r²SCAN+rVV10 predicts that a surface As atom (bonded to 3 Ga, and to Zn of the adsorbate; 0.2 Å below the adsorbate-free surface's top heavy atom) beside reacted ZnEt2 (split into C2H5Zn (on As) and C2H5 (on Ga)) on clean GaAs(110) surface (at a coverage of 0.74/nm²) (remark: other products may be lower) has a length of the shortest arsenic–gallium bond of 2.41 Å, a largest bond length d(As–Ga) of 2.60 Å and a distance from surface As to the bonded Zn atom of the adsorbate of 2.36 Å.
r²SCAN+rVV10 predicts that a surface As atom (bonded to 2 Ga and In; 0.2 Å below the surface's top heavy atom; one of 3 alike) of clean In0.5Ga0.5As(110) surface (remark: the alloy is an ordered stand-in) has a length of the shortest arsenic–gallium bond of 2.43 Å, a largest bond length d(As–Ga) of 2.47 Å and a bond length d(As-In) of 2.60 Å.